{"formula": "gallium bismuthide", "sg": "No. 129", "case": "(001) slab, 14.1-Å-thick slab", "xc": "GGA-PBEsol", "mean nearest-neighbor separation [Å]": 2.910, "film thickness (nucleus to nucleus) [Å]": 12.84, "shortest interatomic distance d_min [Å]": 2.871}
{"formula": "SnPbSTe", "sg": "R3m", "case": "(11-20) surface, 11.0 Å film", "xc": "HSEsol", "computed bandgap [eV]": 0.85}
{"formula": "β-Nb2N", "sg": "P-31m", "case": "(11-20) surface, 5.2 Å film", "xc": "GGA-PBE", "E_surf [J m⁻²]": 2.84}
{"formula": "WMoS2Te2", "sg": "No. 187", "case": "neutral H_i center, calculated in a cell of 24 atoms", "xc": "HSE06", "computed largest spacing between adjacent energy levels near the Fermi level [eV]": 0.468, "computed energy gap between occupied and unoccupied states [eV]": 0.000, "net spin magnetic moment per cell [Bohr magnetons]": 1, "largest atomic spin magnetic moment [Bohr magnetons]": 0.241}
{"formula": "Ni", "sg": "Fm-3m", "case": "(111) surface, 6.0 Å film", "xc": "EAM (force field)", "E_surf [J m⁻²]": 1.63, "experimental value": "Ni (Fm-3m): mean surface energy 2.28 J/m² (solid-vapor surface)"}
{"formula": "SiGe7", "sg": "No. 215", "xc": "GGA-PBE", "remark": "doubtful", "θD^el [K]": 349.4}
{"formula": "Heusler LiAg2In", "case": "Sn_Li center, 1 in every 8 substituted", "xc": "GGA-PBEsol", "energy of substitution [eV]": 1.00}
{"formula": "TiVO4", "sg": "Pnc2", "xc": "r²SCAN", "magnetic moment per atom [μB per atom]": 0.17}
{"formula": "RuCoGa2", "sg": "No. 123", "case": "(110) slab, 6.2-Å-thick slab", "xc": "LDA", "computed bandgap [eV]": 0.00}
{"formula": "In2GaAs2Sb", "sg": "No. 156", "xc": "GGA-PBEsol", "cell parameter a [Å]": 4.306, "unit-cell edge length c [Å]": 10.61, "calculated density [g/cc]": 5.564, "mean nearest-neighbor separation [Å]": 2.584, "shortest interatomic distance d_min [Å]": 2.459}
{"formula": "PbSe", "sg": "Cmcm", "case": "sheet, 2 layers", "xc": "HSE06@PBE", "electron affinity χ [eV]": 3.23, "experimental value": "PbSe (Fm-3m): electron affinity 4.2 eV"}
{"formula": "LiMgPdSn-type VFeCoAl", "case": "(110) slab, 6.0-Å-thick slab", "xc": "GGA-PBEsol", "mean nearest-neighbor separation [Å]": 2.390, "film thickness (nucleus to nucleus) [Å]": 4.417, "shortest interatomic distance d_min [Å]": 2.346}
{"formula": "CsRbSnI6", "sg": "No. 216", "case": "Ga_Sn center, 1 in every 4 substituted", "xc": "GGA-PBEsol", "energy of substitution [eV]": 0.69}
{"formula": "YGaO3", "sg": "No. 155", "xc": "LDA", "ΔEf [eV atom⁻¹]": -2.95}
{"formula": "In5Al2As5Sb2", "sg": "No. 160", "xc": "r²SCAN", "cell parameter a [Å]": 4.330, "unit-cell edge length c [Å]": 74.26}
{"formula": "VMoCoNi3", "sg": "No. 5", "xc": "WC", "remark": "doubtful: it includes the strain energy of another functional's geometry", "energy relative to the composition-weighted average of VMoNi4 and VMoCo4 in their C2/m forms [meV/atom]": 4.451}
{"formula": "Nb2CN", "sg": "No. 58", "xc": "AM05", "mean density of states in a window of roughly ±0.4 eV centred on EF [states/eV per atom]": 0.413}
{"formula": "Cs3VCr2F12", "sg": "Amm2", "xc": "r²SCAN", "remark": "doubtful: it includes the strain energy of another functional's geometry", "ΔEf [eV atom⁻¹]": -3.18}
{"formula": "Hf2ZrSe6", "sg": "No. 164", "case": "neutral V_Hf center, calculated in a cell of 36 atoms", "xc": "PBE+D3(BJ)", "remark": "doubtful: the moment doesn't fit the electron count, so bands are partly filled on this k-mesh", "computed energy gap between occupied and unoccupied states [eV]": 0.000}
{"formula": "Ru2ClBr5", "sg": "Amm2", "case": "S substituting for Br (site 3 of 3), 20% S", "xc": "LAK", "mean density of states in a window of roughly ±0.4 eV centred on EF [states/eV per atom]": 0.579}
{"formula": "zirconium monosulfide", "sg": "No. 129", "case": "(001) slab, 10.7-Å-thick slab", "xc": "GGA-PBEsol", "remark": "doubtful: it includes the strain energy of another functional's geometry", "E_surf [J m⁻²]": 0.49}
{"formula": "anatase-type SnO2", "sg": "I41/amd", "xc": "LAK", "remark": "doubtful: it includes the strain energy of another functional's geometry", "ΔEf [eV atom⁻¹]": -1.95, "experimental value": "SnO2 (tetragonal, P42/mnm): formation enthalpy -577.63 kJ/mol, or -1.9956 eV/atom (298 K)"}
{"formula": "Pt3PdGe2Si2", "sg": "No. 6", "case": "Ga_Ge center (site 2 of 2), 12.5% Ga doping", "xc": "LDA", "mean density of states in a window of roughly ±0.4 eV centred on EF [states/eV per atom]": 0.257}
{"formula": "MgZnAl4O8", "sg": "No. 119", "case": "Pb_Al center, 1 in every 8 substituted", "xc": "GGA-PBEsol", "cell parameter a [Å]": 5.862, "unit-cell edge length c [Å]": 8.251, "mean distance between the dopant and its 6 nearest neighbours [Å]": 2.254, "change in cell volume per atom [%]": 6.585}